Calculations on the Ag atom at the [12̄10]-axis symmetric tilt grain boundary on the (101̄1) plane of hcp Ru (solute at the most compressed Ru site of the GB, 1 atom per 0.66 nm²) with DFT (r2SCAN) (remark: this method missed its lab check) yield an E_seg relative to a substitutional site in bulk Ru (negative if bound) of -0.17 eV.